Formula; Space group; Method; V/N [Å³ per atom]
orthorhombic Pb2SnS3; #59; GGA-PBEsol; 25.1
Zr4CN2; Imma; PET-OMAD-S (machine-learned potential); 13.9